Calculated properties

SrCu2ZnGa (Imm2); DFT-r2SCAN; interband ε2 (3 eV) 6.0; interband ε2 (5 eV) 4.9
WNi6Al (P4/mmm); DFT-r2SCAN; unscreened plasma energy of free electrons 2.69 eV; least unscreened plasma energy over polarisations 2.13 eV; lowest plasmon 18.29 eV; plasmonic quality −ε1/ε2 at 633 nm 0.24; sunlight absorbed by an opaque piece 36 %; daylight through a 10 nm film 14 %
VTeSe (P-1); r2SCAN+rVV10; magnetic moment 0.0 μB/atom
Na4UMo4O16 (I41/a); r2SCAN+U; quadrupole coupling size (Mo) 2.00 MHz; highest NQR line (Mo) 0.563 MHz
Hf2ZrIr3 (Cmmm); DFT-r2SCAN; volume 18 Å³/atom
ScTi2InN (P4/mmm); DFT-r2SCAN; bulk modulus 136 GPa
Ta4CN (C2/m); DFT-r2SCAN; resistivity times mean free path along worst axis 12.2 ×10⁻¹⁶ Ω m²
Zr4NiIr (I422); DFT-r2SCAN; field gradient Vzz (Zr) -8.80 ×10²¹ V/m²; field gradient's asymmetry (Zr) 0.99; quadrupole coupling size (Zr) 37.4 MHz; highest NQR line (Zr) 9.93 MHz; field gradient Vzz (Ni) -1.18 ×10²¹ V/m²; field gradient's asymmetry (Ni) 0.00
MgAl2Si2 (P-3m1); DFT-r2SCAN; states at the Fermi level per eV per atom of its element (Al 3p) 0.052; states at the Fermi level per eV per atom of its element (Si 3p) 0.16
Y2Ga2Al (C2/m); DFT-r2SCAN; plasma frequency 2.31 eV; rms Fermi velocity 3.08 ×10⁵ m/s; resistivity times mean free path 31.4 ×10⁻¹⁶ Ω m²; lowest plasma frequency 2.26 eV; highest plasma frequency 2.36 eV; resistivity times mean free path along best axis 28.4 ×10⁻¹⁶ Ω m²
C8H12Li2N2O13 (P21/m); r2SCAN+rVV10; bulk over shear modulus 1.98; longitudinal sound speed 5.24 km/s; transverse sound speed 2.88 km/s; mean sound speed 3.21 km/s; Debye temperature 465 K; minimum lattice thermal conductivity 1.4 W/(m K)
Sr2PaNpO8 (P2/m); DFT-r2SCAN; nearest neighbours (Np–O) 1.91 Å; nearest neighbours (Pa–O) 2.05 Å; nearest neighbours (Sr–O) 2.46 Å
Ca2PdZn2 (C2/c); DFT-r2SCAN; states at the Fermi level 0.49 per eV per atom
La6RhIr2Pd (R3); DFT-r2SCAN (remark: metallic, and in good metals electrons carry most of the heat); bulk over shear modulus 2.65; longitudinal sound speed 3.00 km/s; transverse sound speed 1.50 km/s; mean sound speed 1.69 km/s; Debye temperature 161 K; minimum lattice thermal conductivity 0.34 W/(m K)
Zr6FeGe2 (P-62m); DFT-r2SCAN; mean Bader charge (Zr) 1.00 e; mean Bader charge (Fe) -2.15 e; mean Bader charge (Ge) -1.94 e
SbSe2 (C2/m); r2SCAN+rVV10; electrons per atom (filled shells, Sb 5s) 1.9; band centre from the valence band top (filled shells, Sb 5s) -8.37 eV; electrons per atom (filled shells, Sb 5p) 2.5; electrons per atom (filled shells, Se 4p) 4.3; band centre from the valence band top (filled shells, Se 4p) -2.74 eV
Ba2Rh3PtSn4 (P-4m2); DFT-r2SCAN; density 8.80 g/cm³
Fe2Sb (P4/nmm); DFT-r2SCAN; electrons per atom (filled shells, Fe 3d) 6.8; band centre from the Fermi level (filled shells, Fe 3d) -2.67 eV; electrons per atom (filled shells, Sb 5s) 1.7; band centre from the Fermi level (filled shells, Sb 5s) -9.95 eV; electrons per atom (filled shells, Sb 5p) 3.8; band centre from the Fermi level (filled shells, Sb 5p) -3.83 eV
Sr2ZrPd3Sb4 (P-4m2); DFT-r2SCAN; wavelength (dip in reflectance) 460 nm; reflectance (dip in reflectance) 38 %
DyRu3B2 (P6/mmm); DFT-r2SCAN; electrons per atom (filled shells, Dy 5d) 2.0; band centre from the Fermi level (filled shells, Dy 5d) -2.40 eV; electrons per atom (filled shells, Ru 4d) 7.2; band centre from the Fermi level (filled shells, Ru 4d) -2.64 eV; electrons per atom (filled shells, B 2p) 2.4; band centre from the Fermi level (filled shells, B 2p) -3.88 eV
SrIrO3 (R-3c); DFT-r2SCAN; interband ε2 (0.5 eV) 22; interband ε2 (0.75 eV) 5.3; interband ε2 (1 eV) 1.8; interband ε2 (1.25 eV) 1.0; interband ε2 (1.5 eV) 3.3; interband ε2 (2 eV) 8.6
Ca3Y2ScTe6 (C2/m); r2SCAN+rVV10; states at the Fermi level per eV per atom of its element (Ca 3d) 0.27; states at the Fermi level per eV per atom of its element (Y 4d) 1.03; states at the Fermi level per eV per atom of its element (Sc 3d) 1.82; states at the Fermi level per eV per atom of its element (Te 5s) 0.004; states at the Fermi level per eV per atom of its element (Te 5p) 0.060
Sc6RuCu5 (Cmmm); DFT-r2SCAN; mean Bader charge (Sc) 1.49 e; mean Bader charge (Ru) -2.02 e; mean Bader charge (Cu) -1.39 e
ScMgCu2 (P4/mmm); DFT-r2SCAN; plasma frequency 5.99 eV; rms Fermi velocity 6.63 ×10⁵ m/s; resistivity times mean free path 9.40 ×10⁻¹⁶ Ω m²; lowest plasma frequency 5.83 eV; highest plasma frequency 6.29 eV; resistivity times mean free path along best axis 7.94 ×10⁻¹⁶ Ω m²